DFT results

1. MoC (P-6m2), Fe on C's site: DFT (r2SCAN) q_Bader(Fe) -0.35 e, local magnetic moment on Fe 0 μB, Ω_rel 9.0 Å^3, shortest Fe-C interatomic distance 2.07 Å, shortest Fe-Mo interatomic distance 2.22 Å
2. hexagonal VSi2 (P6_222), B diffusing interstitially, fastest direction: [001]: r2SCAN+rVV10 + harmonic transition-state theory on rescaled r2SCAN geometries and vibrations (remark: not checked against measurements; most of the impurity would be trapped at vacancies, so a measured diffusivity would be lower; reaching this path from the most stable site may cost more) log₁₀[D(100 °C)/(m² s⁻¹)] -38.6, log₁₀[D(400 °C)/(m² s⁻¹)] -23.9, log₁₀[D(800 °C)/(m² s⁻¹)] -17.1, effective activation energy of diffusivity, −kB d(ln D)/d(1/T), at 400 °C 2.44 eV, log₁₀ of the diffusivity prefactor in m²/s at 400 °C -5.7
3. Dy2O3 (Ia-3), Au on Dy's site, on the 24d site with 6 O neighbours at a mean 2.28 Å: DFT (r2SCAN) (remark: the spin is unsure) number of unpaired electrons outside 4f shells in charge state +2 0.0, number of unpaired electrons outside 4f shells in charge state +1 1, number of unpaired electrons outside 4f shells in charge state 0 0.0, number of unpaired electrons outside 4f shells in charge state -2 0.0, number of unpaired electrons outside 4f shells in charge state -4 0.0
4. one Ne atom on free-standing graphene with a divacancy whose 4 rim atoms each carry one H: RPBE-D3(0) on r2SCAN+rVV10 geometries (remark: r2SCAN+rVV10 missed its lab check on the few such cases measured) energy of physisorption (negative if energetically favourable) -0.046 eV
5. bare monoclinic HfO2(001), C atom (in C6H15O3Si; bonded to 2 H, O and C; C-O 1.45 Å, C-C 1.51 Å; one of 2 alike) of reacted Si(OEt)4 (split into C6H15O3Si (on Hf and O) and C2H5O (on Hf)), coverage 0.95 per nm²: PBEsol ΔSCF on r2SCAN+rVV10 geometries (remark: not checked against measurements; the surface is metastable, as it has a lower form; other products may be lower) C 1s CLS relative to the free Si(OEt)4 molecule, C bound to 2 H, O and C 0.62 eV
6. aqueous conversion of [Hf(C6H5O)(OH)3(H2O)2] (distorted octahedral, singlet, ligand bound by 1 phenolic O) to [Hf(C6H5O)(OH)3(H2O)] (trigonal bipyramidal, singlet, ligand bound by 1 phenolic O), balanced by liquid water; ligand, in any protonation state: phenolate: r2SCAN-D4/SMD//B3LYP-D4 with no outer waters (remark: not checked against measurements) ΔG°(25 °C) 21.2 kJ/mol
7. antipolar o-ZrO2 (Pbca) with 12.5% Ga cation substitution compensated by 3.12% vacancies on the O sublattice, Zr28Ga4O62 SQS supercell, one configuration, matched to the polar phase's (111) plane at -2% biaxial strain, own lowest-energy orientation: r2SCAN+rVV10 (remark: not checked against measurements; the monoclinic phase is strongly distorted) energy with respect to the monoclinic-phase film 4.5 meV per formula unit
8. gas-phase conversion of Sn(CH3)4 to Sn(CH3CH2O)(CH3)3 via protonolysis by CH3CH2OH with release of CH4: PW6B95-D3(BJ)//ωB97X-D3(BJ) 298 K reaction enthalpy -58.1 kJ/mol
9. 3C-SiC (F-43m), Pt on Si's site, 3C polytype, charge +1, spin 1/2, about C1 symmetry, nucleus: Si with 4 C at 1.86 to 1.88 Å, 3.12 Å from the atom with the most spin: hybrid DFT (HSE06) spin density integrated over the atom's Voronoi cell 0.016 electrons, atomic s spin population ρs (PAW sphere) -0.001 electrons, spin-up minus spin-down p occupation in the atom's PAW sphere -0.004 electrons, Nd↑ − Nd↓ in the atom's PAW sphere 0.010 electrons
10. cubic Y2O3 (Ia-3), O_i, charge +2, C1 symmetry, local vibrational mode: the highest of 2: RPBE at r2SCAN's lattice (remark: its lab check passed, but had no case like this) harmonic frequency 816 cm^-1
11. O interstitial near the amorphous Al2O3/amorphous InGaZn4O7 interface, 0.7 Å into the amorphous Al2O3 from interface 1, bonded to 1 Al + 3 Zn at charge +1, bonded to 1 Al + 1 Ga + 1 Zn at charge -2: hybrid DFT (HSE06) (remark: one site in one model; the glass itself may hold the carrier; the defect moves or rebonds away from this site; not converged with the cell's size; its depth differs with its charge; this method missed its lab check) thermodynamic charge-state transition energy (+1/0) measured from the valence band top of amorphous InGaZn4O7 0.99 eV, E_CBM(a-InGaZn4O7) − ε(+1/0) 1.48 eV, thermodynamic charge-state transition energy (+1/0) measured from the valence band top of amorphous Al2O3 0.88 eV, E_CBM(a-Al2O3) − ε(+1/0) 4.56 eV
12. amorphous form of Ga2O3, Ga atom (bonded to 4 O; 3.60 Å from the defect) at interstitial H (charge +1; as a hydroxyl; nearest metals Ga at 2.4 Å, Ga at 2.5 Å, Ga at 2.5 Å, Ga at 2.6 Å and Ga at 3.0 Å): LAK on r2SCAN geometries (remark: such values missed their lab check; a learned potential made the glass) ⁷¹Ga quadrupolar coupling constant C_Q -7.8 MHz